Simulation summary

Within PBE0-D3(BJ)/SMD//B3LYP-D4, acid hydrolysis of the In–P bond in the InP cluster model In(OH)2(H2O)-PH2 by aqueous H3O⁺ (1 further explicit water, etchant at 1 mol/L, hydrolysis) (remark: this method missed its lab check; the change with temperature is unreliable; the metal has fewer neighbors than in many solids, so may react far more easily than its film; the metal may hold too few waters; with so few waters the barrier may be far off; ωB97M-V's barriers on metals are below measured ones) is found to have a decadic logarithm of the Eyring–Polanyi rate per bond in s⁻¹ at 80 °C with etchant at 1 mol dm⁻³ of -1.1 and a decadic logarithm of the Eyring–Polanyi rate per bond in s⁻¹ at 160 °C with etchant at 1 mol dm⁻³ of 1.0. One HCl molecule in GeSe2 in non-crystalline form was studied in transition-state theory on rev-vdW-DF2 on r2SCAN+rVV10 geometries (remark: not checked against measurements; a learned potential made the glass; uncertain by an order of magnitude or more; a real film may be far more permeable; in some cells the gas only turns or shifts at the saddle, or the barrier is only a lower bound for its path, or a lower path may be missing, or the top is approximate, as no saddle converged, or one of the path's saddles is unconfirmed, so the barrier may be too low), where its base-10 logarithm of the dilute-gas permeability P in mol/(m s Pa) at 200 °C, median across 5 cells equals -20.9 and its base-10 logarithm of the dilute-gas permeability P in mol/(m s Pa) at 400 °C, median across 5 cells equals -19.1. Al on Si's site next to a vacancy of C in 4H-SiC (space group P63mc) (4H polytype, charge -2, Cs symmetry) was studied in RPBE at r2SCAN's lattice, where its average distance between the defect Al atom and 3 neighboring C atoms equals 2.060 Å. Within rev-vdW-DF2, the reaction Ru(EtCp)(dmpd)* → Ru(EtCp)* + dmpd* on Ru(10-15) precovered with 5.9 O per nm² (1.69 nm² cell, dmpd: 2,4-dimethylpentadienyl) (remark: the barrier may be far too high, as the path may not begin at the reactant's lowest pose; the layer rearranges into a higher form than its reference, and a lower one may exist; the search may have missed a lower arrangement of the layer) is found to have a Ru-C bond length in the transition state (breaking bond) of 3.00 Å, a magnitude of the imaginary vibrational wavenumber at the saddle point, slab kept rigid of 78 1/cm, a q_ads(TS), net Bader charge of 0.18 e and a change in forward activation energy on including zero-point energy of 0.01 eV.